DFT results

Crystal  Space group  Method  Result
Mn2PbBr6  C2/m  r2SCAN+U+rVV10  density-of-states mass m_d* for holes 2.7 m_e; effective DOS N_v (T = 300 K) 1.1e+20 cm⁻³; valence-band separation E_v1 − E_v2 within the VBM spin channel 0.00 eV
C4H10CuIN2  C2/m  r2SCAN+rVV10  density-of-states mass m_d* for holes 5.1 m_e; effective DOS N_v (T = 300 K) 2.9e+20 cm⁻³; energy separation ΔE to the next valence band 0.37 eV
ZrTl2I4Cl2  C2/m  r2SCAN+rVV10  density-of-states mass m_d* for holes 1.8 m_e; effective DOS N_v (T = 300 K) 6.2e+19 cm⁻³; energy separation ΔE to the next valence band 0.24 eV
TmSCl  Pmmn  r2SCAN+rVV10  density-of-states mass m_d* for holes 3.2 m_e; effective DOS N_v (T = 300 K) 1.5e+20 cm⁻³; energy separation ΔE to the next valence band 0.00 eV
Tl2H2Se  C2/m  r2SCAN+rVV10  density-of-states mass m_d* for holes 1.6 m_e; effective DOS N_v (T = 300 K) 5.2e+19 cm⁻³; energy separation ΔE to the next valence band 0.66 eV
mercuric telluride  Pnma  r2SCAN+rVV10  density-of-states mass m_d* for holes 0.42 m_e; effective DOS N_v (T = 300 K) 6.8e+18 cm⁻³; energy separation ΔE to the next valence band 0.26 eV
C26H22Bi2Br6S4  P-1  r2SCAN+rVV10  density-of-states mass m_d* for holes 9.2 m_e; effective DOS N_v (T = 300 K) 7e+20 cm⁻³; energy separation ΔE to the next valence band 0.35 eV
SnLiNaSe2  C2/m  r2SCAN+rVV10  density-of-states mass m_d* for holes 4.0 m_e; effective DOS N_v (T = 300 K) 2e+20 cm⁻³; energy separation ΔE to the next valence band 0.17 eV
Pb2HF5  Cmcm  r2SCAN+rVV10  density-of-states mass m_d* for holes 3.1 m_e; effective DOS N_v (T = 300 K) 1.4e+20 cm⁻³; energy separation ΔE to the next valence band 0.22 eV
C4H6CaN6O8P2  P21/c  r2SCAN+rVV10  density-of-states mass m_d* for holes 17 m_e; effective DOS N_v (T = 300 K) 1.8e+21 cm⁻³; energy separation ΔE to the next valence band 0.00 eV
InHg2TlBr4  P1  r2SCAN+rVV10  density-of-states mass m_d* for holes 1.3 m_e; effective DOS N_v (T = 300 K) 3.5e+19 cm⁻³; energy separation ΔE to the next valence band 1.09 eV
AlHI  P-1  r2SCAN+rVV10  density-of-states mass m_d* for holes 0.98 m_e; effective DOS N_v (T = 300 K) 2.5e+19 cm⁻³; energy separation ΔE to the next valence band 1.03 eV